{"formula": "an O vacancy near the interface of amorphous SiO2 on amorphous InGaZnO4", "case": "0.7 Å into the amorphous InGaZnO4 from interface 2", "xc": "TASK", "remark": "one site in one model; one charge is only metastable; the glass itself may hold the carrier; the defect moves or rebonds away from this site; a lower structure may be missing; the same calculation in HSE06 missed its lab check", "+2/+1 trap level above the valence band edge of amorphous InGaZnO4 [eV]": 2.95, "+2/0 trap level above the valence band edge of amorphous InGaZnO4 [eV]": 2.56}